With HSE06 ΔSCF, we obtain for a C atom (bonded to 1 N at 1.47 Å and 3 Si at 1.87 to 1.90 Å; bonded to the added N; 0.7 Å into the 4H-SiC from the interface at the C face (000-1) of 4H-SiC) at a C dangling bond (backed by three Si) with added NH2 (charge 0; 0.6 Å into the amorphous SiO2 from the interface at the C face (000-1) of 4H-SiC) in a stack of SiO2 on the polar faces of 4H-SiC (remark: atoms' shifts narrowly missed their lab check; one small model of the interface) a ΔEB(C 1s) relative to the same atom in the defect-free system of 0.68 eV.
Calculations on a C atom (in C3H7Cl2Si; bonded to 2 H and 2 C) of reacted Si(nPr)Cl3 (split into C3H7Cl2Si (on Cu and O) and Cl (on Cu)) on Cu2O(111) (clean surface) (coverage 0.81 per nm²) with PBEsol ΔSCF on r²SCAN+rVV10 geometries (remark: not checked against measurements; another termination may be more stable; the surface is metastable, as it has a lower form; includes a rearrangement of the slab; other products may be lower) yield a core-level C 1s binding-energy shift (relative to C bonded to 2 H and 2 C in gaseous Si(nPr)Cl3) of -0.66 eV.
With HSE06 ΔSCF on r²SCAN+rVV10 geometries, we obtain for a C atom (bonded to 3 H and In; one of 2 alike) of intact adsorbed InMe3 on clean m-HfO2(001) (coverage 0.95 per nm²) (remark: not checked against measurements; the surface is metastable, as it has a lower form) a C 1s core-level shift (CLS) referenced to C with 3 H and one In as bonded neighbors in the free TMIn molecule of -0.01 eV.
With HSE06 ΔSCF on r²SCAN+rVV10 geometries, we obtain for a C atom (bonded to 3 H and C; one of 3 alike) of intact adsorbed GaEt3 on bare Ge(100), with buckled dimers (p(2×2)) (coverage 0.78 per nm²) (remark: not checked against measurements; at best metastable, as a reacted form is lower) a ΔEB(C 1s) relative to C bound to 3 H and C in the free Ga(C2H5)3 molecule of -1.46 eV.
Calculations on a C atom (bonded to 3 H and C; one of 2 alike) of intact adsorbed acetylacetone (enol) on GaAs(110) (clean surface) (coverage 0.74 per nm²) with r²SCAN ΔSCF on r²SCAN+rVV10 geometries (remark: not checked against measurements) yield a core-level C 1s binding-energy shift relative to C bonded to 3 H and C in gaseous Hacac, a mean over 2 such atoms of -0.60 eV, an initial-state part of the C 1s shift (relative to C bonded to 3 H and C in gaseous Hacac, a mean over 2 such atoms) of 1.07 eV and a final-state (screening) part of the C 1s shift (relative to C bonded to 3 H and C in gaseous Hacac, a mean over 2 such atoms) of -1.67 eV.
Calculations on a C atom (in C16H41N4Ta; bonded to 3 H and C; one of 9 alike) of reacted Ta(NtBu)(NEt2)3 (turned into C16H41N4Ta (with H2 from the slab, on O)) on amorphous Al2O3 with 7.2 OH per nm² (coverage 0.45 per nm²) with PBEsol ΔSCF on r²SCAN+rVV10 geometries (remark: not checked against measurements; one small patch, and a learned potential made the glass; the surface is metastable, as it has a lower form; other products may be lower) yield a core-level C 1s binding-energy shift (relative to C bonded to 3 H and C in gaseous Ta(NtBu)(NEt2)3, a mean over 9 such atoms) of -0.19 eV.
Calculations on a C atom (in CH3Al; bonded to 3 H and Al) of reacted AlMe3 (split into CH3Al (on Pt) and 2 × CH3 (on Pt)) on pristine Pt(111) (coverage 0.94 per nm²) with PBEsol ΔSCF on r²SCAN+rVV10 geometries (remark: not checked against measurements; other products may be lower) yield a ΔBE(C 1s) vs. C bonded to 3 H and Al in AlMe3(g) (adsorbate-free surface work function added) of -0.39 eV.
With HSE06 ΔSCF on r²SCAN+rVV10 geometries, we obtain for a C atom (in C4H12N2Si; bonded to 3 H and N; one of 4 alike) of the adsorbed product of the step N-SiH(NMe2)2* + H → N-Si(NMe2)2* + H2 (earlier: SiH(NMe2)3 binds at N-H and loses NMe2 as HNMe2) on β-Si3N4(0001) surface with 6.0 NH2 and 6.0 NH groups per nm² (coverage 0.67 per nm²) (remark: not checked against measurements; the product may have lower forms) a C 1s core-level shift relative to C bonded to 3 H and N in gas-phase SiH(NMe2)3 of -1.14 eV.